Computed values

According to rev-vdW-DF2, Ti(N(CH3)2)2Cl2 adsorbed on Si/Ti-terminated C54-TiSi2(131) (axes a < b < c) has a longest titanium-nitrogen bond length in the adsorbate of 2.11 angstrom, a longest carbon-nitrogen bond length in the adsorbate of 1.48 angstrom and a longest titanium-chlorine bond length in the adsorbate of 2.46 angstrom.